DFT results

Q: What does r2SCAN give for tetragonal Pt2NiAl intermetallic (P4/mmm, tetragonal)?
A: The magnetization is 0.18 T and the spin polarization ratio at the Fermi level is -52 %.

Task: estimate the r2SCAN shifted to the HSE06 gap result for monoclinic Ca2Hf3S8 (calcium hafnium sulfide) (C2/m, monoclinic).
Answer: refractive index n for 589 nm light polarised nearly normal to the b–c plane 2.59, refractive index n for 589 nm light polarised at 4° to the c axis 2.70 and RI at 589 nm (along b) 2.75

Task: estimate the r2SCAN result for orthorhombic Ba2Au5Zn5 intermetallic (Pmmm, orthorhombic).
Answer: R at λ = 450 nm 62 %, R at λ = 550 nm 71 %, R at λ = 633 nm 74 % and R at λ = 650 nm 74 %

Task: estimate the r2SCAN result for monoclinic Fe7Ge3 (iron germanide) (C2/m, monoclinic).
Answer: average Fe Bader charge 0.19 e and average Ge Bader charge -0.45 e